Simulation summary

wurtzite Al0.75Sc0.25N with La on 2.08% of the cation sites, stress-free, one quasi-random Al35Sc12LaN48 cell, single domain; DFT (LDA) (remark: not checked against measurements); elastic constant C11: 312 GPa; elastic constant C12: 151 GPa; elastic constant C13: 133 GPa; elastic constant C33: 233 GPa; elastic constant C44: 95 GPa
Cl in-diffusion saddle point for the Al termination of RuAl(100), 1.4 Cl/nm², most stable subsurface site at depth ≤ 2.15 Å ↔ most stable site at depth 2.15–4.3 Å; rev-vdW-DF2 (remark: the saddle leads to a state with a displaced host atom); largest displacement of a host atom: 1.52 Å; strain energy of the host lattice: 5.10 eV
D024 TiPd3 (P63/mmc), r2SCAN structure; LAK; product ρλ of resistivity and mean free path (constant mean free path, along a): 41.5 ×10⁻¹⁶ Ω m²; product ρλ of resistivity and mean free path (constant mean free path, along c): 25.8 ×10⁻¹⁶ Ω m²; product ρλ of resistivity and mean free path (constant mean free path, from the conductivity's mean over directions): 34.5 ×10⁻¹⁶ Ω m²
reaction MoO2I2(g) + 2 N2H4(g) → Mo(s) + 2 H2(g) + 2 N2(g) + 2 H2O(g) + 2 I(g); rev-vdW-DF2 (remark: this method missed its lab check, putting depositions too far uphill); electronic reaction energy: 2.41 eV; reaction free energy with each gas at 1 bar (200 °C): -1.08 eV; reaction free energy with each gas at 1 bar (300 °C): -1.68 eV; reaction free energy with each gas at 1 bar (400 °C): -2.29 eV
the reaction Al(CH2CHCH2)(C2H5)* → Al(CH2CHCH2)* + C2H5* on Al/Co-terminated CoAl(110); harmonic transition-state theory on rev-vdW-DF2 (remark: this method missed its lab check on barriers); log10 of the forward rate constant in s⁻¹ (200 °C): 2.0; log10 of the forward rate constant in s⁻¹ (300 °C): 3.8; log10 of the forward rate constant in s⁻¹ (400 °C): 5.0; log10 of the backward rate constant in s⁻¹ (300 °C, per site at unit coverages): 5.4
gaseous FeO(OH), name: hydroxooxoiron; r2SCAN-D4//ωB97X-D3(BJ) (remark: not checked against measurements); anion vertical detachment energy: 2.08 eV
monoclinic HfO2 (P21/c), Mn on Hf's site, charge +2, spin 5/2, about C1 symmetry, nucleus: Mn with 6 O at 1.83 to 2.05 Å, part of the defect and with the most spin; PBEsol on HSE06 geometries (remark: transition-metal guests' couplings missed their lab check; the orbital term is left out, and may be large); isotropic ⁵⁵Mn hyperfine coupling a: -73.2 MHz; axial ⁵⁵Mn hyperfine coupling b (A∥ = a + 2b): 3.77 MHz
bixbyite In2O3 (Ia-3), N on O's site, charge 0, spin 1/2, about C1 symmetry, nucleus: N with 4 In at 2.13 to 2.48 Å, part of the defect and with the most spin; DFT-HSE06; net p spin on the atom (in its PAW sphere): 0.524 electrons
amorphous SiO$_2$ (low density), one N2 molecule, one amorphous cell, at its Si8O8 ring bottleneck, nearest atom 2.37 Å from the center in the gas-free matrix, minimum penetrant–matrix distance N–O 2.64 Å; r2SCAN on r2SCAN+rVV10 geometries (remark: not checked against measurements; the glass is a bond-switching model); barrier to permeation (highest point of the easiest path through the glass, relative to the free gas): 0.73 eV; barrier to diffusion (highest point of the easiest path through the glass, relative to the lowest site): 0.79 eV
clean tungsten (110) surface, reaction [C5H14NSi]* + AlMe3 → Me* + [C5H14NSi]AlMe2* (AlMe3 = trimethylaluminium) at a full inhibitor layer of (dimethylamino)trimethylsilane (bound by SiMe3(NMe2) → SiC5H14N* + ½ H2; 2.0 per nm²), supercell area 1.48 nm², p$_{gas}$ = 10 Pa; transition-state theory on optB88-vdW//r2SCAN+rVV10 (remark: not checked against measurements; from a constrained structure, not a true saddle; other bonds change too; the product can fall back, so it assumes a further step that takes 1 s; with estimated vibrations); log10 of the net rate per site in s⁻¹, ignoring competing reactions (150 °C): -0.1; log10 of the net rate per site in s⁻¹, ignoring competing reactions (250 °C): -2.9; log10 of the net rate per site in s⁻¹, ignoring competing reactions (350 °C): -4.9
adsorbate-free cubic-phase TaN(100) with structural distortion, B atom (in B2H6; bonded to 3 H, and to N and Ta of the surface) of reacted B2H6 (rearranged), surface coverage 0.65 nm⁻²; RPBE ΔSCF on r2SCAN+rVV10 geometries (remark: its lab check passed, but had no case like this; the thin slab distorts; the surface is metastable, as it has a lower form; the slab is probably too thin, so it may be 0.4 eV off; other products may be lower); core-level B 1s binding energy (from the Fermi level, calibrated to one measured line): 190.98 eV
aqueous half-reaction [SbOF2(OH)3]²⁻ + 2 H⁺ + 2 e⁻ ⇌ [SbF2(OH)3]²⁻ + H2O; DLPNO-CCSD(T)/CBS//B3LYP-D4 plus ωB97M-V/SMD solvation with no outer waters (remark: the same calculation in ωB97M-V/SMD missed its lab check; the method's mean absolute error on like measurements is 0.29 V); standard reduction potential vs SHE: 0.32 V
pair of neutral Fe and Tc atoms in vacuum, lowest-energy electronic state found; scalar-relativistic r2SCAN; highest occupied orbital energy (2 Å apart): -4.44 eV
tetragonal Al$_3$Os$_2$ (I4/mmm), migration of a lattice Al atom into a neighboring V_Al site, Al(2a) → Al(4e) jump, d = 2.78 Å, fractional displacement (0, 0, 0.2); RPBE (remark: not checked against measurements); energy barrier: 1.92 eV; energy barrier of the reverse jump: 0.64 eV
amorphous Al$_2$O$_3$ with 7.2×10¹⁴ OH/cm², reaction C2H6ClOSi* + H* → C2H7ClOSi at a full inhibitor layer of dichlorodimethylsilane (bound by SiMe2Cl2 + H* → SiC2H6Cl* + HCl; 3.6 per nm²), 1.11 nm² supercell; transition-state theory on rev-vdW-DF2//r2SCAN+rVV10 (remark: r2SCAN+rVV10 missed its lab check on layers' densities and losses; one patch of a glass that a learned potential made; the slab has a lower form); Arrhenius activation energy of the forward reaction (250 °C): 0.49 eV; log10 of the rate constant of the forward reaction in s⁻¹ (250 °C): 8.0; log10 of the reverse rate constant in s⁻¹ (250 °C): 12.3
porous carbon-doped oxide (SiCOH) with a methyl-to-silicon ratio of 2:3 (Si$_{27}$C$_{18}$O$_{45}$H$_{54}$ supercell), one Kr atom, single-cell bottleneck, center-to-nearest-atom distance 2.56 Å in the pristine glass, closest approach 2.92 Å between Kr and H; transition-state theory on r2SCAN+rVV10 (remark: not checked against measurements; the glass is a bond-switching model; uncertain by an order of magnitude or more; a real film may be far more permeable); log10 of the permeability in mol/(m s Pa) (that cell's, dilute gas, 25 °C): -12.2; log10 of the permeability in mol/(m s Pa) (that cell's, dilute gas, 200 °C): -12.7; log10 of the permeability in mol/(m s Pa) (that cell's, dilute gas, 400 °C): -13.0
W5Si3 (I4/mcm), W on Si's site, site of multiplicity 8 and symmetry m.2m; RPBE + dilute-defect thermodynamics with r2SCAN vibrations (remark: not checked against measurements); log10 of the equilibrium concentration per lattice site at 400 °C (stoichiometric crystal): -4.0; log10 of the equilibrium concentration per lattice site at 400 °C (0.2 at.% excess Si): -7.4; log10 of the equilibrium concentration per lattice site at 400 °C (0.2 at.% excess W): -2.7
oxygen interstitial defect in amorphous In-Ga-Zn oxide of metal composition In:Ga:Zn = 3:2:1, at a site where it rests at charge 0 as a peroxide ion, with O bonded to Ga at 1.97 Å, Ga at 2.02 Å, Zn at 2.15 Å, and O bonded to In at 2.18 Å, Zn at 2.24 Å; HISS (remark: a learned potential made the glass; not checked against measurements, and a related check on crystals missed; a single hole may be bound too weakly; one site in one model); effective correlation energy U: -1.29 eV
product complex of the gas-phase ligand exchange Ta((CH3)3CN)(N(CH3)2)3 + AlH3 → TaH((CH3)3CN)(N(CH3)2)2 + AlH2(N(CH3)2), spin multiplicity 1; ωB97M-V//ωB97X-D3(BJ) (remark: not checked against measurements); enthalpy at 298 K relative to the separated reactants: -183.2 kJ/mol
SiOₓ glass (x = 1.75, simulated as Si$_{40}$O$_{70}$), reaction Si-Si + HF → Si-F + H-Si of one molecule with one Si-Si bond, at one 2.29 Å bond picked for a low transition state, with the attacked Si bonded to 3 O and 1 Si, and the leaving Si to 3 O and 1 Si at angles of 100°, 109° and 120° to the bond, in the product; r2SCAN+rVV10 (remark: the glass is a bond-switching model); Bader charge of the attacked Si: 3.28 e; Bader charge of the leaving Si: 3.13 e; Bader charge of the molecule's F: -0.86 e; Bader charge of the transferred H: -0.67 e
heavily B-doped 4H-SiC (P6_3mc) with 2.08% substitution on the Si sublattice (1.0×10²¹ cm⁻³), periodically repeated neutral dopants, h site coordinated by 4 C, r2SCAN lattice constants of the pristine host, site symmetry 3m, no SOC; DFT-r2SCAN (remark: not checked against measurements; another form is close in energy, and other methods may prefer it); band velocity relative to the undoped band's (corrected for the array's band folding, at the Fermi surface): 0.99; spectral weight kept by the unfolded band (at the Fermi surface): 92 %; share of the band on B (at the Fermi surface): 1.5 %; share of the band on the replaced atom before doping (at the Fermi surface): 0.5 %
extra hydrogen atom in an interstitial position near the boundary between HfO$_2$ (amorphous) and MoS$_2$ (monolayer), z = 5.9 Å into a-HfO$_2$ (z = 0 at interface 2), nearest bonded atoms 1 O at q = +1 and 2 Hf at q = -1; r2SCAN+rVV10 (remark: one site in one model; shallow levels aren't counted); stable charge across the gap of monolayer MoS2: 1 e
InGaZnO$_4$ (amorphous), In atom (bonded to 5 O; 3.73 Å from the defect) at an O vacancy holding two H (charge 0; as two H on metals; the missing O was bonded to 1 In, 1 Ga and 1 Zn; nearest metals Ga at 1.9 Å, Zn at 2.3 Å, In at 2.5 Å, Ga at 2.8 Å and Ga at 3.1 Å); DFT-r2SCAN (remark: such values missed their lab check, which had only other elements; a learned potential made the glass; includes a lasting rearrangement of the glass); quadrupole coupling C_Q of ¹¹⁵In: 236 MHz; field-gradient asymmetry η: 0.54
clean platinum (111) surface, reaction SiMe3(NMe2) → C5H14NSi* + H* (by C-H scission; SiMe3(NMe2) = (dimethylamino)trimethylsilane), 1.07 nm² supercell; optB88-vdW//r2SCAN+rVV10 (remark: not checked against measurements; its electronic state is in doubt); reaction energy (from the separated reactants to the adsorbed products): -1.45 eV
subsurface interstitial H under the Nb(110) surface, 1.6 H atoms/nm², most stable site 2.15 to 4.3 Å deep; rev-vdW-DF2; vibrational frequency of H in the fixed host (lowest of three modes): 999 cm⁻¹; vibrational frequency of H in the fixed host (middle of three modes): 1410 cm⁻¹; vibrational frequency of H in the fixed host (highest of three modes): 1418 cm⁻¹
the gas-phase ligand exchange SiH3N(CH3)2 + Al(CH3)3 → SiH2(CH3)(N(CH3)2) + AlH(CH3)2; transition-state theory with Eckart tunneling on ωB97M-V//ωB97X-D3(BJ) (remark: not checked against measurements); log10 of the rate constant in cm³ molecule⁻¹ s⁻¹ (100 °C, high-pressure limit): -24.1; log10 of the rate constant in cm³ molecule⁻¹ s⁻¹ (200 °C, high-pressure limit): -22.3; log10 of the rate constant in cm³ molecule⁻¹ s⁻¹ (300 °C, high-pressure limit): -21.2; log10 of the rate constant in cm³ molecule⁻¹ s⁻¹ (400 °C, high-pressure limit): -20.3
Ta at the coincidence interface of Mo(110) with Ta-terminated WC-type TaN(0001), Γ = 1/1.05 atoms/nm², 15:14 interface supercell, twisted by 0.4°, TaN lattice strained 1.4% and -0.7%; DFT-r2SCAN (remark: not checked against measurements; an idealized interface, with no sites tried inside the TaN); segregation energy from a substitutional site in bulk Mo (negative if bound) (most stable site): 0.04 eV
cubic gallium arsenide (GaAs) (F$\bar{4}$3m), Si substituting for Ga at the As core of a 30° Shockley partial, Burgers vector 1/6⟨112⟩, line along ⟨110⟩, glide plane (111), core structure: glide set, with its core atoms paired along the line, one defect per 16.0 Å of line; DFT-r2SCAN; distance from Si to its nearest atom (in the bulk, charge +1): 2.4 Å; Löwdin charge of Si (in the bulk, charge +1): 0.38 e
*SiClI$_2$ → *SiI$_2$ + *Cl on C54-TiSi$_2$(111) (Si-terminated); harmonic transition-state theory on rev-vdW-DF2 (remark: this method missed its lab check on barriers); log10 of the forward rate constant in s⁻¹ (200 °C): 10.1; log10 of the forward rate constant in s⁻¹ (300 °C): 10.6; log10 of the forward rate constant in s⁻¹ (400 °C): 10.9; log10 of the backward rate constant in s⁻¹ (300 °C, per site at unit coverages): 10.9
pair of neutral Mg and Pd atoms in vacuum, lowest state found, φ defined by V(r) = (Z_1Z_2e²/4πε_0r)φ(r); scalar-relativistic r2SCAN (remark: not checked against measurements); screening function (0.2 Å apart): 0.253; screening function (0.25 Å apart): 0.194; screening function (0.3 Å apart): 0.153; screening function (0.35 Å apart): 0.124; screening function (0.4 Å apart): 0.102; screening function (0.45 Å apart): 0.0824
wurtzite AlN co-doped with Mg (16.7% of cation sites) and Ti (16.7% of cation sites), (0001) film, in-plane biaxial strain -3%, a single quasi-random Al$_{32}$Mg$_8$Ti$_8$N$_{48}$ configuration; r2SCAN+rVV10 (remark: not checked against measurements); static permittivity perpendicular to c (at fixed strain): 8.99; static permittivity along c (at fixed strain): 10.58
H⁺ release from [Ga(C$_3$H$_3$O$_4$)(H$_2$O)$_5$]²⁺ yielding [Ga(C$_3$H$_2$O$_4$)(H$_2$O)$_4$]⁺ + H$_2$O in water, ligand, in any protonation state: malonate; ωB97M-V/SMD//B3LYP-D4 with 12 explicit outer waters (remark: this method missed its lab check; the method's mean absolute error on like measurements is 1.6 log units); pKa at 25 °C: -3.2; standard Gibbs energy of reaction at 25 °C: -18.2 kJ/mol